1. pristine monoclinic HfO₂(1̄11), one impact of a neutral 25 eV Xe atom, normally incident, aimed 0.80 Å from O at depth 1.2 Å and 1.59 Å from Hf at depth 1.2 Å, substrate temperature 0 K, depths relative to the highest substrate atom, negative above it: r²SCAN molecular dynamics (remark: one trajectory, not a mean) projectile depth at 1.3 fs -3.37 Å, projectile depth at 11.6 fs -2.75 Å, projectile depth at 22.3 fs -2.10 Å, projectile depth at 33 fs -1.45 Å, projectile depth at 43.9 fs -0.83 Å, projectile depth at 58 fs -0.17 Å
2. (2×1)-reconstructed silicon (100) surface with one bromine atom bonded to each dimer atom, one impact of a neutral 25 eV Xe atom, normal incidence, b(Br) = 0.93 Å and b(Si) = 0.70 Å, with Br 2.1 Å above the top and Si at it, Ts = 0 K, depth counted from the highest atom of the host, positive below: r²SCAN molecular dynamics (remark: one trajectory, not a mean) projectile depth at 1.3 fs -6.22 Å, projectile depth at 11.6 fs -5.60 Å, projectile depth at 22.3 fs -4.95 Å, projectile depth at 33.3 fs -4.30 Å, projectile depth at 45.7 fs -3.67 Å, projectile depth at 48.7 fs -3.55 Å
3. reconstructed β-Si₃N₄(0001) surface, free of adsorbates, one impact of a neutral 25 eV Ar atom, normal incidence, aimed 0.1 Å from the highest Si atom, along a line passing 0.10 Å from Si 0.6 Å below the top and 1.66 Å from N at the top, slab at 0 K, depths measured down from the host's highest atom, negative above it: r²SCAN molecular dynamics (remark: one trajectory, not a mean) projectile depth at 56.2 fs -1.06 Å, projectile depth at 75.4 fs -1.66 Å, projectile depth at 95 fs -2.28 Å, projectile depth at 114.5 fs -2.91 Å
4. SiO₂(101) (α-cristobalite), 4.9 nm⁻² single silanols + 2.5 nm⁻² added HF, one impact of a neutral 50 eV Ar atom, normally incident, aimed 1.30 Å from O at depth 1.1 Å and 0.26 Å from Si at depth 2.1 Å, substrate temperature 0 K, depths relative to the highest substrate atom, negative above it: r²SCAN molecular dynamics (remark: one trajectory, not a mean) projectile depth at 0.8 fs -3.53 Å, projectile depth at 5 fs -2.88 Å, projectile depth at 9.2 fs -2.23 Å, projectile depth at 13.4 fs -1.58 Å, projectile depth at 17.6 fs -0.94 Å, projectile depth at 21.8 fs -0.29 Å